Computed values

BN (F-43m), Be on B's site next to interstitial H, charge 0, atom: Be with 1 H at 1.40 Å and 3 N at 1.56 to 1.63 Å, part of the defect by r2SCAN → ground-state Bader charge of Be 1.66 e
hexagonal SiC (#186), Mg_Si at the Si core of the vacancy-type Frank partial dislocation, 4H polytype, b = 1/4[0001], u = ⟨11-20⟩, stacking-fault plane (0001), lowest-energy core model found, linear defect density 1 per 12.3 Å by dielectric-dependent r2SCAN hybrid on r2SCAN geometries (remark: the same calculation in r2SCAN missed its lab check in Si; the clean core has a lower form, which was corrected for; the core shifts or is rebuilt, so it depends on the defects' spacing) → E_b to the dislocation (E_b > 0 attractive), E_F at midgap, q_core = 0, q_bulk = -2 2.83 eV